Computed values

r²SCAN run on ordered In0.5Ga0.5S0.5Se0.5 (Pmn2_1) (remark: doubtful: it relaxed to a cell whose proportions differ from the given one's by over 8%) finished: heat of formation = -0.65 eV per atom
r²SCAN run on Ba3LaO4 (Pmn21) finished: heat of formation = -2.84 eV per atom
r²SCAN run on SrAgAl2Si (Imm2) finished: heat of formation = -0.34 eV per atom
HSE run on FeNi3Ga12 (Amm2) (remark: doubtful: it includes the strain energy of another functional's geometry) finished: heat of formation = -0.17 eV per atom
r2SCAN+SOC run on LaBiTe (Pnma) finished: heat of formation = -1.36 eV per atom
GGA-PBEsol run on AuSnSb (Pbca) finished: heat of formation = -0.16 eV per atom
DFT-LDA run on Ta3Te2 (I4/mmm) (remark: doubtful: it includes the strain energy of another functional's geometry) finished: heat of formation = -0.25 eV per atom
SCAN+rVV10 run on La4SnPbO10 (P2/m) finished: heat of formation = -2.98 eV per atom
rVV10 run on CuV2F12 (P-1) finished: heat of formation = -2.59 eV per atom
PET-OMat-S (machine-learned potential) run on Mn2TiSe4 (Cm) finished: heat of formation = -0.72 eV per atom
HSE run on ordered Mg0.25Zn0.75O (Cmcm) (remark: doubtful: it includes the strain energy of another functional's geometry) finished: heat of formation = -1.81 eV per atom
r²SCAN run on Cr3W3Pt2 (R32) (remark: doubtful: it includes the strain energy of another functional's geometry) finished: heat of formation = 0.05 eV per atom